Calculated properties

HfTa3Ir4Sn4 [P-43m]
functional: linear response in r2SCAN
electron-phonon coupling constant λ (r2SCAN): 0.43